Simulation summary

Compound	Symmetry	System	Method	Remark	Result
h-BN	-	B-site Si next to a B vacancy, at the measured lattice, charge -3, spin 1/2, about C1 symmetry, nucleus: N with 2 B at 1.43 Å and 1 Si at 1.80 Å, 1.8 Å from the atom with the most spin	r2SCAN on HSE06 geometries	-	quadrupole coupling eQVzz/h of ¹⁴N -0.70 MHz; net spin on the atom (in its Voronoi cell) 0.049 electrons
wurtzite AlN	P63mc	Si on Al's site next to a vacancy of N, charge -1, spin 1/2, about Cs symmetry, nucleus: N with 4 Al at 1.88 to 2.00 Å, 2.0 Å from the atom with the most spin, mean of 2 alike	r2SCAN on HSE06 geometries	-	quadrupole coupling eQVzz/h of ¹⁴N 0.50 MHz; net spin on the atom (in its Voronoi cell) 0.035 electrons
baddeleyite (ZrO₂)	-	O-site N next to O-site N, charge +1, spin 1/2, on the O site with 3 Zr at a mean 2.09 Å and the O site with 3 Zr at a mean 2.09 Å, about C1 symmetry, nucleus: N with 1 N at 1.35 Å and 3 Zr at 2.21 to 2.22 Å, part of the defect, 1.35 Å from the atom with the most spin	PBEsol on HSE06 geometries	the sign means little, as η is near 1	quadrupole coupling eQVzz/h of ¹⁴N 2.82 MHz
wurtzite GaN	-	Ga-site Cd next to Ga-site Zn, charge -1, spin 1/2, about C1 symmetry, nucleus: N with 3 Ga at 1.92 to 1.93 Å and 1 Zn at 2.02 Å, 3.07 Å from the atom with the most spin	DD-PBE0 on HSE06 geometries	the sign means little, as η is near 1	quadrupole coupling eQVzz/h of ¹⁴N -0.32 MHz
β-Si3N4	P63/m	Nb on Si's site, charge 0, spin 1/2, about Cs symmetry, nucleus: N with 2 Si at 1.69 to 1.70 Å and 1 Nb at 1.95 Å, 1.95 Å from the atom with the most spin	r2SCAN on HSE06 geometries	-	quadrupole coupling eQVzz/h of ¹⁴N 0.96 MHz; net spin on the atom (in its Voronoi cell) 0.030 electrons